Computed values

With HSE06-D3(BJ)//r2SCAN+rVV10, we obtain for the reaction O-H* + AlMe2(OiPr) → O-AlMe(OiPr)* + CH4 (first ligand exchange) on hydroxylated monoclinic ZrO2(-111), with 2.3 terminal OH, 2.3 bridging OH and 2.3 H2O per nm² (1.33 nm² cell) (remark: not checked against measurements; other bonds change too) an adsorption energy of the reactant before it reacts (negative values mean binding) of -2.56 eV.

With PBEsol on HSE06 geometries, we obtain for a S dopant on an O site (SO) in ZnO (zinc oxide) (charge +1, spin 1/2, about C1 symmetry, nucleus: Zn with 3 O at 1.93 to 1.94 Å and 1 S at 2.28 Å, 2.28 Å from the atom with the most spin, the higher in isotropic coupling's size of 2 such) (remark: this charge is never the stable one; not fully relaxed; probably depends on the cell's size; sensitive to the k-mesh; the isotropic part lacks core polarization) an isotropic part of the zinc-67 hyperfine coupling of -5.45 MHz and a b(⁶⁷Zn) (hyperfine convention A∥ = a + 2b) of 1.55 MHz.

With hybrid DFT (HSE06), we obtain for Zn on Si's site near the interface of amorphous SiO2 on amorphous InGaZnO4 (5.3 Å into the amorphous SiO2 from interface 1, at a site bonded to 4 O) (remark: one site in one model) a spin-only total magnetic moment of the supercell, charge state 0 of 0.00 μB, a closest-neighbor bond length of the Zn atom, to O, charge state 0 of 1.743 Å and an IAO partial charge on Zn (charge state 0) of 1.48 e.

With HSE06 on r2SCAN geometries, we obtain for an O atom (bonded to 2 In and 1 Ga; 3.09 Å from the defect) at an O vacancy holding two H (charge +2; as one H on metal and a hydroxyl; the missing O was bonded to 3 Ga; nearest metals Ga at 1.9 Å, Ga at 1.9 Å, Ga at 3.1 Å, Ga at 3.8 Å and Ga at 3.9 Å) in amorphous InGaO_x (In/Ga = 1/5) (remark: such values missed their lab check; a learned potential made the glass) a nuclear quadrupole coupling constant C_Q of ¹⁷O of 5.45 MHz.

Calculations on a C atom (bonded to 2 H, O and C; one of 5 alike) of intact adsorbed Ta(OEt)5 on α-cristobalite SiO2(101) with 4.9 single silanols per nm² (coverage 0.61 per nm²) with PBEsol ΔSCF on r2SCAN+rVV10 geometries (remark: not checked against measurements) yield a core-level C 1s binding-energy shift (relative to C bonded to 2 H, O and C in gaseous Ta(OEt)5) of -0.32 eV.

With hybrid DFT (HSE06), we obtain for the As-vacancy pair (AsGe–VO) in rutile GeO2 (charge 0, spin 1/2, about Cs symmetry, nucleus: O with 2 Ge at 1.84 to 1.85 Å and 1 As at 2.00 Å, 3.49 Å from the atom with the most spin, mean of 2 alike) (remark: this charge is never the stable one) a spin-up minus spin-down p occupation in the atom's PAW sphere of 0.013 electrons.

With PBEsol on HSE06 geometries, we obtain for a Be dopant on an Al site (BeAl) in AlN (aluminum nitride) (charge 0, spin 1/2, about C3v symmetry, nucleus: Be with 3 N at 1.72 Å, part of the defect, 2.57 Å from the atom with the most spin) an isotropic hyperfine coupling constant for ⁹Be of -0.89 MHz, a dipolar hyperfine coupling constant T of ⁹Be (A∥ = a_iso + 2T) of -0.40 MHz, a CQ(⁹Be) of 1.87 MHz and a Voronoi spin population of the atom of 0.007 electrons.

Calculations on an O atom (bonded to 4 In; 2.77 Å from the defect) at an O vacancy (charge 0; the missing O was bonded to 4 In; nearest metals In at 1.8 Å, In at 2.0 Å, In at 2.4 Å, In at 2.6 Å and In at 3.3 Å) in amorphous InGaO_x (In/Ga = 3/1) with DFT (r2SCAN) (remark: not checked against measurements; a learned potential made the glass; it may ionize in a larger cell; with the core hole its sign may differ) yield an initial-state O 1s core-level binding energy shift relative to the O average in the defect-free film of -0.05 eV and an initial-state chemical shift of the O 1s XPS binding energy from the same atom's defect-free value of 0.24 eV.

With optB88-vdW//rev-vdW-DF2, we obtain for the reaction Al(Me-amd)(CH3)* → Al(Me-amd)* + CH3* on Al/Cu-terminated θ-CuAl2(101) (Me-amd: N,N'-dimethylacetamidinate) (remark: the same calculation in rev-vdW-DF2 missed its lab check) a barrier height from the adsorbed reactant to the transition state of 0.74 eV.

Calculations on Zr on Ta's site in Ta2N (P-31m) (rich limits set by the pure elements or spontaneous vacancies, ignoring other compounds) with RPBE on r2SCAN geometries (remark: not checked against measurements) yield a heat of solution of bulk zirconium at the Ta-rich limit of -0.60 eV and a heat of solution of bulk zirconium at the N-rich limit of -1.77 eV.

With B2GP-PLYP-D3(BJ)//ωB97X-D3(BJ), we obtain for the gas-phase dissociative ionization e⁻ + AsCl2(OiPr) → AsCl(OiPr) + Cl⁺ + 2 e⁻ (remark: not checked against measurements) a reaction threshold energy from thermochemistry at 0 K of 16.24 eV.

Calculations on cyclo[CH2CH2CH2CHCHCH] adsorbed on Rh(100) with rev-vdW-DF2 (remark: this method missed its lab check) yield an E_f (vs. CH4(g), H2(g)) of 3.74 eV.

Calculations on a shorted capacitor of polar (Pca21) ZrO2 (001) between SrO-ended SrVO3(001) electrodes (8 cation planes thick, cubic perovskite SrVO3 strained to fit the film, abrupt single-domain model, polarization counted from cubic fluorite) with RPBE on r2SCAN+rVV10 geometries (remark: not checked against measurements; the electrode is strained by up to 6.3%; sensitive to spin) yield an internal electric field along the film normal (positive along the polarization) of 3.5 MV/cm.

With rev-vdW-DF2//r2SCAN+rVV10, we obtain for the etch step (*N)(*O)2Si(OH) + H2O(g) → (*N)(*O)Si(OH)2 + *OH (H2O breaking the Si-O back bond, with a neighbouring group of the surface as the proton's relay) on a-Si2N2O (1.7 NH2 nm⁻², 3.4 OH nm⁻², 3.4 NH nm⁻²) (initial coordination shell of the reacting Si: 3 O at 1.62, 1.63 and 1.63 Å plus 1 N at 1.71 Å, scissile bond 1.63 Å, supercell area 1.18 nm²) (remark: not checked against measurements; its edge-sharing tetrahedra may be unusually reactive; one patch of a glass that a learned potential made; one site of one small amorphous model; the surface is metastable, as it has a lower form) a reaction energy ΔEr (product relative to isolated reactants) of 0.09 eV.

Calculations on one additional F atom incorporated in an amorphous Ta75Si25 matrix (no ZPVE, mean of per-cell values) with DFT (r2SCAN) (remark: not checked against measurements; a most stable site has a host atom moved to another place, and a lower one may have been missed; a learned potential made the glass) yield a dissolution energy per atom from gaseous F2 at the most stable site of -2.51 eV.

Calculations on W–O bond cleavage in WO2(OH)-OWO2OH (a cluster model of WO3) by HF2⁻ in aqueous solution (microsolvated by 6 additional H2O, etchant at 1 M, associative route (new group binds the metal first), not the lowest identified) with ωB97M-V/C-PCM//B3LYP-D4 (remark: this method missed its lab check; the metal has fewer neighbors than in many solids, so may react far more easily than its film; the metal may hold too few waters; ωB97M-V's barriers on metals are below measured ones; forms with a further bridge, which can be much lower, were left out) yield a Δ‡G at 25 °C (greatest increase from the reactants or any preceding local minimum) of 64.0 kJ/mol.

With HSE06 ΔSCF on r2SCAN+rVV10 geometries, we obtain for a surface Hf atom (bonded to 6 O, and to N of the adsorbate; 3.1 Å below the adsorbate-free surface's top heavy atom) beside the adsorbed product of the step O-H* + O-Hf(C5H5)(NMe2)2* → (O)2Hf(C5H5)(NMe2)* + HNMe2 (earlier: HfCp(NMe2)3 binds at O-H and loses NMe2 as HNMe2) on amorphous HfO2 with 6.7 OH per nm² (coverage 0.84 per nm²) (remark: its lab check passed, but had no case like this; one small patch, and a learned potential made the glass; its calibration, in a metal, may not carry over; the product may have lower forms; less sure for a transition metal in a compound) a Hf 4f7/2 binding energy (referenced to the vacuum level of the adsorbate-free surface, calibrated to one measured line) of 20.96 eV.

With r2SCAN+rVV10 with HSE06 band edges, we obtain for a Bi dopant on an As site (BiAs) in As2Se3 (C2/m, monoclinic) (4i site, CN = 3 (Se), d_avg = 2.47 Å, each μ equal to that of the pure element) (remark: not checked against measurements) an energy of defect formation with the Fermi level at the gap centre of -0.67 eV and a defect charge state q (EF at midgap) of 0.00 e.

Calculations on Cl trapped at a vacancy of O in RuO2 (ruthenium oxide) (P42/mnm, tetragonal) with r2SCAN+rVV10 on rescaled r2SCAN geometries (remark: not checked against measurements; run without spin, though r2SCAN would give the crystal moments) yield a base-10 logarithm of the number of vacancies per host atom needed to bind half of the chlorine atoms at 100 °C of -87.2, a base-10 logarithm of the number of vacancies per host atom needed to bind half of the chlorine atoms at 400 °C of -48.3 and a base-10 logarithm of the number of vacancies per host atom needed to bind half of the chlorine atoms at 800 °C of -30.2.

Calculations on the reaction SiCl3* + H* → SiCl2* + HCl(g) (elimination from an adsorbed fragment; the group's Cl leaves with the other site's H) at two bonded surface atoms (Ge-SiCl3 and Ge-H) on otherwise H-passivated Ge(110) surface (lateral cell area of 1.36 nm²) with RPBE//r2SCAN+rVV10 (remark: not checked against measurements; a state with two lone dangling bonds may have a lower, spin-polarized form; other bonds change too) yield an overall reaction energy, products separated of 1.77 eV, an energy change of reaction up to the adsorbed products of 1.63 eV and a desorption energy of the gaseous product of 0.13 eV.

With rev-vdW-DF2//r2SCAN+rVV10, we obtain for the reaction GeH3(g) + H* → GeH4(g) (abstraction by a radical) at a surface Ge atom next to Ge on Si(001)-(2×1):H (lateral cell size 2.36 nm²) (remark: not checked against measurements) an E_rxn (non-interacting reactants to non-interacting products) of -0.59 eV, an energy of the adsorbed products relative to the separated reactants, prior to desorption of -0.80 eV and a desorption energy of the gas-phase product of 0.21 eV.

With HISS, we obtain for O vacancy in amorphous In–Ga–Zn–O with a cation ratio In:Ga:Zn of 2:3:1 (Fermi level at the conduction band edge, relative to ½O2) (remark: a learned potential made the glass; not checked against measurements) a sample-to-sample σ of the lowest-site formation energy plus long-range migration barrier, q = +2 of 0.18 eV.

With DFT (r2SCAN), we obtain for yttrium-doped HfO2, antipolar orthorhombic phase (Pbca), 6.25% of cation sites doped, 1.56% of oxygen sites vacant as compensation (on a (111) polar-phase template at +2% epitaxial strain, in its own energetically favored orientation, one Hf30Y2O63 quasirandom configuration) (remark: not checked against measurements) an energy relative to the polar orthorhombic Pca2_1 film of -7.2 meV per formula unit.

Calculations on a vacant As site close to the coherent, pseudomorphic Al0.25Ga0.75As/GaAs(001) interface (in the Al0.25Ga0.75As, 2.1 Å away from interface 1, site bonded to 1 aluminum and 3 gallium atoms) with hybrid DFT (HSE06) (remark: one site in one model; not converged with the cell's size; this method missed its lab check) yield a Hubbard U of the defect level, U_eff, with q = 0 as the middle charge state of -0.05 eV, a Hubbard U of the defect level, U_eff, with q = -1 as the middle charge state of 0.52 eV and a Hubbard U of the defect level, U_eff, with q = -2 as the middle charge state of -0.07 eV.

Calculations on gaseous SeMe(OSiMe3) (name: methyl(trimethylsiloxo)selenium) with binary-encounter-Bethe (BEB) theory on Hartree-Fock orbitals with an ωB97M-V threshold (remark: this method missed its lab check) yield a maximum total electron ionization cross section σ_max of 19.8 Å².

Calculations on Zr diffusing by the vacancy mechanism in Ti2N (titanium nitride) (P42/mnm, tetragonal) (at a Ti lattice site with a paired Ti vacancy, rich limits bounded by the pure elements or by spontaneously forming vacancies, no competing compounds included) with RPBE on r2SCAN geometries (remark: the same calculation in r2SCAN missed its lab check; diffusion in real samples may be far faster) yield an activation energy for diffusion including vacancy formation in the titanium-rich limit of 5.56 eV and an activation energy for diffusion including vacancy formation in the nitrogen-rich limit of 3.79 eV.

With r2SCAN on HSE06 geometries, we obtain for the La-Zr pair (LaAl–ZrAl) in α-Al2O3 (charge state 0, total spin 1/2, approximate point group C3) a net spin magnetization summed over all Al sites of 0.02 electrons, a net spin magnetization summed over all La sites of 0.12 electrons, a net spin magnetization summed over all O sites of 0.28 electrons and a net spin magnetization summed over all Zr sites of 0.59 electrons.

Calculations on perovskite BaTiO3 with 6 Ba replaced by Nd and 6 Ti by Al in a supercell of 8 formula units (one quasi-random cell, stress-free, space group Ama2, pseudocubic axes a ≤ b ≤ c, single domain at 0 K and fixed strain) with r2SCAN+rVV10 with PBEsol's Born charges and ε∞ (remark: not checked against measurements) yield a secant permittivity along a between ±1 MV/cm of 36.6, a Pa(1 MV/cm) − Pa(0) of 3.15 μC/cm² and an energy storage density at 1 MV/cm along the a axis of 1.57 J/cm³.

With B2GP-PLYP-D3(BJ)//ωB97X-D3(BJ), we obtain for the gas-phase ion-pair formation e⁻ + VH(OEt)3 → VH(OEt)2⁻ + OEt⁺ (rearranged) + e⁻ (remark: not checked against measurements) a reaction threshold energy from thermochemistry at 0 K of 9.20 eV.

With r2SCAN on HSE06 geometries, we obtain for F on N's site next to Zn on Ga's site in wurtzite GaN (P63mc) (charge 0, spin 1/2, about C1 symmetry, nucleus: Ga with 3 N at 1.95 to 1.96 Å, with the most spin) (remark: this charge is never the stable one; the isotropic part lacks core polarization; in a test radical the isotropic part was over 25% off the all-electron value) an A_iso(⁶⁹Ga) of 2231 MHz and a b(⁶⁹Ga) (axial hf term, A∥ = a + 2b) of 86.6 MHz.

With r2SCAN+rVV10, we obtain for Sn(NMe2)4 adsorbed on Si(100)-(2×1), with one NH2 and one H on each dimer, and every NH2 on the same side of the row (molecular adsorbate, areal density 0.85 nm⁻²) a shortest Sn_ads–N_surf bond distance of 2.71 Å, a minimum H-bond length, surface N-H···N (H···acceptor distance) of 2.12 Å, a largest Δd(Sn-N) on adsorption of 0.059 Å and a largest Δd(C-H) on adsorption of 0.012 Å.

Calculations on an interstitial Fe atom (Fe_i) in V2N (vanadium nitride) (P-31m, trigonal) with PBEsol on r2SCAN geometries (remark: not checked against measurements) yield a dissolution energy of Fe, referenced to bulk Fe of 3.34 eV.